At the HSE06 level, a Ti_i center in beta-Si3N4 (space group No. 176) (charge +1, spin 3/2, about S6 symmetry, nucleus: N with 3 Si at 1.73 to 1.74 Å, 3.28 Å from the atom with the most spin, mean of 6 alike) shows an a_iso(¹⁴N) of 1.73 MHz, a ¹⁴N anisotropic hyperfine constant b (A∥ = a + 2b) of 0.33 MHz, an e²Qq/h (¹⁴N) of -2.32 MHz, an asymmetry parameter η of 0.11, a Voronoi atomic spin population ρ of 0.027 electrons and a site-projected net spin of s character (PAW sphere) of 0.002 electrons.